Computed values

Formula; Symmetry; Functional; Upshift of the highest-wavenumber Raman line at 1% compressive linear strain [cm⁻¹]
Co3NiAlGe3; R3; DFT (r2SCAN); 17.5
GaGe2Sb; I-42d; r2SCAN+rVV10; 12.4
Cu2CdGeTe2S2; C2; DFT (r2SCAN); 17.5
SrGe2; I4_1/amd; DFT (r2SCAN); 15.5
Mo2Si; I4/mcm; DFT (r2SCAN); 19.8
SbSiTe3; R-3; r2SCAN+rVV10; 2.19